DFT results

As<sub>2</sub>Na<sub>2</sub>Th in P-3m1, +1.2% (11-20) biaxial strain / PET-OMat-S (machine-learned potential) / min. optical phonon freq. at Γ (imag. as negative) 94.68 cm⁻¹
AgGe<sub>2</sub>Mg<sub>4</sub>Pt in P-6m2 / PET-OMat-S (machine-learned potential) (remark: without LO-TO splitting) / maximum zone-center phonon frequency (no LO-TO splitting) 303 cm⁻¹